Simulation summary

compound & system & method & remark & result \\
\hline
amorphous SiO2 with 4.1 OH per nm² & C atom (in a molecule with no bond to the surface; bonded to H and 2 N; C-N 1.33 Å) of intact adsorbed 1,2,4-triazole, coverage 0.69 per nm² & PBEsol ΔSCF on r2SCAN+rVV10 geometries & its lab check passed, but had no case like this; one small patch, and a learned potential made the glass; the surface is metastable, as it has a lower form & C 1s core-level binding energy (CLBE, from the surface's pre-adsorption vacuum level, aligned to one measured peak) 292.83 eV \\
bare Ru(0001) & C atom (in C10H9Ru; bonded to H, 2 C and Ru, and to Ru of the surface; one of 2 alike) of the adsorbed product of the step RuCp2 → C10H9Ru* + H* (RuCp2 dissociates at a C-H bond of a ring), coverage 0.99 per nm² & RPBE ΔSCF on r2SCAN+rVV10 geometries & its lab check passed, but had no case like this; the product may have lower forms & BE(C 1s) relative to the Fermi edge with single-line experimental calibration 284.51 eV \\
0.5 ML O(3-fold hollow)/Mo(110)-(2×1) & C atom (bonded to 3 H and O) of intact adsorbed MeOH, surface coverage 0.89 nm⁻² & r2SCAN ΔSCF on r2SCAN+rVV10 geometries & - & BE(C 1s) relative to the Fermi edge with single-line experimental calibration 286.79 eV \\